Compound; Space group; Theory; Result
Dy1 Ir1 Si3; I4mm; hybrid DFT (HSE06); "ratio of electrical conductivity to relaxation time at 300 K without doping 410 ×10¹⁸ per Ω m s; ratio of electrical conductivity to relaxation time at 600 K without doping 410 ×10¹⁸ per Ω m s; ratio of electrical conductivity to relaxation time at 900 K without doping 410 ×10¹⁸ per Ω m s"
Ca1 Cu1 S3 Y1; Cmcm; r2SCAN + SOC; ratio of electrical conductivity to relaxation time at 900 K without doping 0.00063 ×10¹⁸ per Ω m s